First-principles data

formula  space group  system  method  result
elemental silicon  -  complex formed by an interstitial N atom and an interstitial O atom, charge +1, Cs symmetry, local vibrational mode: the 2nd highest of 6  r²SCAN  isotope shift of the harmonic wavenumber (¹⁵N in place of ¹⁴N at the defect's N) -18.7 cm-1; isotope shift of the harmonic wavenumber (¹⁸O in place of ¹⁶O at the defect's O) -1.1 cm-1; isotope shift of the harmonic wavenumber (³⁰Si in place of ²⁸Si at a Si 1.72 Å from the defect's N) -5.1 cm-1
4H-carborundum  P6₃mc, #186  complex formed by a Si-on-C antisite defect and an interstitial H atom, 4H polytype, charge -1, Cs symmetry, local vibrational mode: the 2nd highest of 3  r²SCAN  isotope shift of the harmonic wavenumber (D in place of the defect's H) -384.8 cm-1; harmonic H/D wavenumber ratio (D in place of the defect's H) 1.357